DFT results

BaTiO3 in P4mm, tetragonal perovskite structure, in tension along [100], other stresses relaxed
functional: r2SCAN
remark: in r2SCAN the structure is unstable, or nearly so, even before it's strained
distance between the Ti-O neighbours that the load stretches most (at 0% tensile strain): 1.993 Å
distance between the Ti-O neighbours that the load stretches most (at 1% tensile strain): 2.011 Å
distance between the Ti-O neighbours that the load stretches most (at 2.5% tensile strain): 2.040 Å
distance between the Ti-O neighbours that the load stretches most (at 5% tensile strain): 2.088 Å
distance between the Ti-O neighbours that the load stretches most (at 7.5% tensile strain): 2.137 Å
distance between the Ti-O neighbours that the load stretches most (at 10% tensile strain): 2.187 Å